Simulation summary

* c-indium sesquioxide, Zn atom occupying an In lattice site (Zn_In), charge +1, spin 1, on the In site with 6 O at a mean 2.19 Å, about C2 symmetry, nucleus: In with 6 O at 2.11 to 2.25 Å, 4.36 Å from the atom with the most spin, mean of 2 alike: PBEsol on HSE06 geometries (remark: a lower, rearranged state exists; the isotropic part lacks core polarization) Fermi contact hyperfine parameter a of ¹¹⁵In -17.5 MHz, ¹¹⁵In dipolar hyperfine coupling T (A∥ = A_iso + 2T) 0.54 MHz